Simulation summary

- MnRh3Sb4 (space group No. 162): r²SCAN+rVV10 maximum magnetic moment on an individual atom 3.74 μB, saturation magnetisation μ_0M_s 0.26 T, abs((N_↑ − N_↓)/(N_↑ + N_↓)) at EF 20 %, lowest energy among non-FM spin configurations, referenced to FM 18 meV per magnetic atom